Simulation summary

α-cristobalite SiO2(101) with 4.9 single silanols per nm², band of the O-H stretch of weakly hydrogen-bonded OH bonded to Si (the lower in wavenumber of 2 such; 3 modes per cell) at the reacting site before the step O-H* + Hf(OMe)4 → O-Hf(OMe)3* + MeOH, 1.6 nm² cell by DFT (PBEsol) (remark: not checked against measurements; rough, from few k-points) -> infrared intensity (per cell, summed over both in-plane directions) 1600 km/mol